First-principles data

## nine-layer rhombohedral RuBaO3, Pt-on-Ru substitution (site 1 of 2), site fraction 1/6
PBEsol results
density of states within about 0.4 eV of the Fermi level: 0.557 states/eV per atom

## (100) Zn3BeTe4 surface [No. 121], film thickness 8.9 Å
r²SCAN+D3(BJ) results
ionization energy: 5.61 eV

## SnSTe [No. 109], I-on-Te substitution, site fraction 1/8
r²SCAN-L results
density of states within about 0.4 eV of the Fermi level: 0.296 states/eV per atom

## GaRu6Ge [No. 187]
r2SCAN results
theoretical band gap: 0.00 eV

## PdFr2Br6 [No. 225]
BEEF-vdW results
electron effective mass: 0.76 electron masses

## InTi4GeN2 [No. 187]
r2SCAN results
lattice constant a: 3.048 Å
lattice constant c: 13.45 Å
density: 6.247 g/cm³
mean distance to the nearest neighbour: 2.277 Å
shortest distance between two atoms: 2.079 Å

## Hg3Cs2Ge2S8 [No. 2]
HSE06 results
formation energy: -0.64 eV per atom

## Mo5WTa [No. 107], neutral missing Mo atom (site 5 of 5), 35 atoms per supercell
PBEsol results
density of states within about 0.4 eV of the Fermi level: 0.594 states/eV per atom